- pristine Ir(111), Ir atom (bonded to 6 O) of intact adsorbed Ir(acac)3, at a coverage of 0.63/nm²: RPBE ΔSCF on r2SCAN+rVV10 geometries (remark: its lab check passed, but had no case like this; less sure for a transition metal in a compound) core-level Ir 4f7/2 binding energy (from the Fermi level, calibrated to one measured line) 61.62 eV, core-level Ir 4f7/2 binding-energy shift (relative to the substrate's own line) 0.81 eV